First-principles data

Formula; Symmetry; Case; measured; Functional; Remark; Result
Sc4AsPSe2; #10; -; -; SevenNet-0 (machine-learned potential); -; V/N 20.4 A^3/atom
tungsten titanium oxide WTi2O6; -; film with its surfaces parallel to the (10-10) planes, thickness t ≈ 13 Å (ordered-cell indices); -; MS0; -; net magnetization 0.10 μ_B/atom
ordered Zr0.75Ti0.25Se2; #166; -; -; rev-vdW-DF2; -; K_0 32 GPa
Ti4GeN2; #63; Pb_Ti defect (14-fold site), substitution level 1/24; -; r2SCAN; -; energy of substitution 5.14 eV
Ag2SO3; P21/c; Sb substituting for S, 1 in 8; undoped Ag2SO3 (P21/c): optical gap 3.31 eV (powder, UV-vis diffuse reflectance); r2SCAN+rVV10; -; "calculated maximum bandgap in the neighbourhood of the Fermi energy 2.223 eV; calculated energy gap between occupied and unoccupied states 0.062 eV"
calcium aluminum silicide CaAlSi; #109; -; -; PBEsol; -; electronic DOS in a window of about ±0.4 eV centered on the Fermi energy 0.374 states/eV per atom
intermetallic Rh4Cu5; #139; -; -; N12; -; electronic DOS in a window of about ±0.4 eV centered on the Fermi energy 1.096 states/eV per atom
intermetallic RuCo5Al6; #65; Ni_Co defect (site 3 of 3), 5% Ni doping; -; r2SCAN; -; "unit cell dimension a 4.034 Å; length of lattice vector b 12.11 Å; unit cell dimension c 5.723 Å; average distance from the dopant site to its 14 nearest neighbors 2.645 Å; relative change in mean atomic volume 0.121 %"
intermetallic Nb13Rh3; #38; V_Nb^× defect (site 7 of 7), cell size N_atoms = 32; -; r2SCAN+D3(BJ)-ATM; -; electronic DOS in a window of about ±0.4 eV centered on the Fermi energy 0.860 states/eV per atom
chalcopyrite CdSnAs2; I-42d; Co substituting for Cd, 1 in 8; -; HSE06; -; calculated energy gap between occupied and unoccupied states 0.000 eV
(110) intermetallic Y3Pd2Al surface; #123; film thickness 9.8 Å; -; PET-OMAD-S (machine-learned potential); -; surface energy γ 1.03 J/m²
(010) intermetallic Pt3Cu2In surface; #65; film thickness 12.1 Å; -; BEEF-vdW; doubtful: it includes the strain energy of another functional's geometry; surface energy γ 1.25 J/m²
lanthanum zinc hafnium arsenide LaZnHfAs3; #11; Zn_i^× defect, cell size N_atoms = 24; -; HSE06; -; electronic DOS in a window of about ±0.4 eV centered on the Fermi energy 0.182 states/eV per atom
intermetallic GdY2Zn6Al6; #69; -; -; r2SCAN; -; calculated VBM–CBM gap 0.00 eV
(10-10) intermetallic BaPd2Ga surface; #194; film thickness 7.6 Å; -; r2SCAN+SOC; doubtful: it includes the strain energy of another functional's geometry; surface energy γ 1.09 J/m²
Ti8Co6PdPt; P2/m; -; -; MACE-MPA-0 (machine-learned potential); -; K_0 158 GPa
sodium silver gallium sulfide NaAgGa2S4; #82; Ag_Ga^× defect (site 1 of 2), 32-atom host supercell, chemical potentials taken from the elemental phases; -; PBEsol; -; formation energy 3.53 eV
(311) L12 Ni3Ge surface; -; film thickness 6.4 Å; -; r2SCAN; -; electron work function 4.69 eV
Ag2CdGeSTe3; Ama2; -; -; HSE12; -; calculated VBM–CBM gap 0.73 eV
terbium silver telluride TbAgTe2; #113; -; -; HISS; not the ground state; calculated VBM–CBM gap 1.72 eV
titanium vanadium tungsten nitride TiVW4N6; #6; v_W^× defect (site 2 of 4), cell size N_atoms = 24; -; PBEsol; -; electronic DOS in a window of about ±0.4 eV centered on the Fermi energy 0.215 states/eV per atom
barium bismuth sulfide Ba2Bi2S5; #12; H_i^× defect, 36-atom host supercell, chemical potentials taken from the elemental phases; -; r2SCAN+SOC; doubtful: it includes the strain energy of another functional's geometry; formation energy 0.69 eV
intermetallic Y5Pd4In; #123; La_Y defect (14-fold site), substitution level 1/20; -; PBEsol; -; energy of substitution 0.37 eV
TaNbWMo; P4mm; -; -; PBEsol; -; frequency of the lowest Γ-point optical mode (negative values denote imaginary frequencies) 124.8 cm⁻¹